According to rev-vdW-DF2, gaseous Ti(C12H21Si)2(NH2) (C12H21Si has SMILES Cc1c(C)c([Si](C)(C)C)[c-](C)c1C) (from the crystal with space group P-1, 2 formula units per primitive cell) has a molecular dipole moment of 0.16 D, a mean distance between bonded titanium and nitrogen atoms of 1.951 Å and a mean distance between bonded titanium and carbon atoms of 2.404 Å.
At the ωB97M-V without VV10//ωB97X-D3(BJ) level, gaseous TiCl4(py) (name: tetrachloro(pyridine)titanium) shows a molecular dipole moment of 7.13 D.
At the ωB97X-D3(BJ) level, gaseous NiClF shows a molecular dipole moment of 0.58 D.
At the ωB97X-D3(BJ) level, gaseous Zr(NH2)3Cl shows a molecular dipole moment of 2.96 D.
According to rev-vdW-DF2, gaseous Co(C8H15N2O)2 (C8H15N2O has SMILES CC([O-])=C(C)N=NC(C)(C)C) (from the P21212 crystal, 6 f.u. per primitive cell) has a molecular dipole moment of 0.34 D, a mean distance between bonded cobalt and oxygen atoms of 1.909 Å and a mean distance between bonded cobalt and nitrogen atoms of 1.910 Å.
At the rev-vdW-DF2 level, gaseous C16H48SeSi8 (SMILES C[Si](C)(C)[Si]1([Si](C)(C)C)[Se][Si]([Si](C)(C)C)([Si](C)(C)C)[Si](C)(C)[Si]1(C)C) (from the crystal with space group P2/c, 2 formula units per primitive cell) shows a molecular dipole moment of 1.76 D, a mean distance between bonded selenium and silicon atoms of 2.349 Å, a mean distance between bonded silicon and carbon atoms of 1.892 Å and a mean Si-Si bond length of 2.359 Å.
At the ωB97M-V without VV10//ωB97X-D3(BJ) level, gaseous PMe2(SiMe3) (name: dimethyl(trimethylsilyl)phosphine) shows a molecular dipole moment of 1.27 D.
At the ωB97X-D3(BJ) level, gaseous IrH(CH3O)Cl3 shows a molecular dipole moment of 3.41 D.
At the rev-vdW-DF2 level, gaseous InC12ClH36N2Si4, the monomer of In2(hmds)4Cl2 (from the crystal with space group P-1, 2 formula units per primitive cell) shows a molecular dipole moment of 2.74 D.
At the ωB97X-D3(BJ) level, gaseous Sc(Me-amd)2(CH3O) (Me-amd: N,N'-dimethylacetamidinate) shows a molecular dipole moment of 2.51 D.
According to ωB97X-D3(BJ), gaseous Co(CH2CHCH2)(C2H5)I(CO)2 has a molecular dipole moment of 5.15 D.
According to ωB97X-D3(BJ), gaseous Cu(CH3NC(CH3)NCH2) has a molecular dipole moment of 2.70 D.
At the ωB97X-D3(BJ) level, gaseous W(NH2)Cl5 shows a molecular dipole moment of 3.70 D.
At the ωB97X-D3(BJ) level, gaseous WO(Si(CH3)3(O))Cl3 shows a molecular dipole moment of 4.68 D.
At the ωB97M-V without VV10//ωB97X-D3(BJ) level, gaseous Y(NH2)(OEt)2 (name: amidodiethoxoyttrium) shows a molecular dipole moment of 0.39 D.
At the ωB97X-D3(BJ) level, gaseous SiF(CH2CH3)3 shows a molecular dipole moment of 1.81 D.
According to ωB97X-D3(BJ), gaseous MoO2(HCOO)(acac) (acac: acetylacetonate) has a molecular dipole moment of 6.09 D.
According to ωB97X-D3(BJ), gaseous RuH(OC6H5)(cymene) (cymene: p-cymene) has a molecular dipole moment of 4.49 D.
At the ωB97X-D3(BJ) level, gaseous WH((CH3)3CNH)Cp2 shows a molecular dipole moment of 1.95 D.
At the ωB97X-D3(BJ) level, gaseous MoO(acac)2(OH)I (acac: acetylacetonate) shows a molecular dipole moment of 4.14 D.
According to rev-vdW-DF2, gaseous AgC8F3H10N2, the monomer of Ag3(C8H10F3N2)3 (C8H10F3N2 has SMILES CC(C)(C)c1cc(C(F)(F)F)[n-]n1) (from the crystalline phase in P21/c with Z_prim = 4, one ordered configuration of the disordered structure) has a molecular dipole moment of 4.11 D.
According to rev-vdW-DF2, gaseous Ni(C14H20Si2) (C14H20Si2 has SMILES C[Si](C)(c1ccc[cH-]1)[Si](C)(C)[c-]1cccc1) (from the crystal with space group P21/c, 8 formula units per primitive cell) has a molecular dipole moment of 0.05 D and a mean distance between bonded nickel and carbon atoms of 2.169 Å.
According to ωB97X-D3(BJ), gaseous Sc(OH)Br2 has a molecular dipole moment of 3.24 D.
At the ωB97X-D3(BJ) level, gaseous MoCpCl(CO)3 shows a molecular dipole moment of 5.16 D.
According to ωB97M-V without VV10//ωB97X-D3(BJ), gaseous NiF(iPr-amd) (name: (N,N'-diisopropylacetamidinato)fluoronickel) has a molecular dipole moment of 5.65 D.
According to ωB97M-V without VV10//ωB97X-D3(BJ), gaseous VHEt3 (name: triethylhydridovanadium) has a molecular dipole moment of 1.25 D.
According to ωB97X-D3(BJ), gaseous RhH(C2H4)(acac)(SH) (acac: acetylacetonate) has a molecular dipole moment of 4.49 D.
At the rev-vdW-DF2 level, gaseous Cr(C6H5F)(CO)3 (C6H5F has SMILES Fc1ccccc1) (from the crystal with space group P21/c, 4 formula units per primitive cell) shows a molecular dipole moment of 5.53 D, a lowest harmonic vibrational wavenumber of 16 cm⁻¹ and a mean distance between bonded chromium and carbon atoms of 2.082 Å.
According to rev-vdW-DF2, gaseous Os3(CO)10ClH (from the crystal with space group P-1, 2 formula units per primitive cell) has a molecular dipole moment of 0.77 D, a lowest harmonic vibrational wavenumber of 36 cm⁻¹, a mean distance between bonded osmium and carbon atoms of 1.922 Å, a mean distance between bonded osmium and chlorine atoms of 2.473 Å, a mean Os-Os bond length of 2.871 Å and a mean bridged Os···Os interatomic distance of 2.860 Å.
At the ωB97M-V without VV10//ωB97X-D3(BJ) level, gaseous Sn(Me-amd)2 (name: bis(N,N'-dimethylacetamidinato)tin) shows a molecular dipole moment of 2.70 D.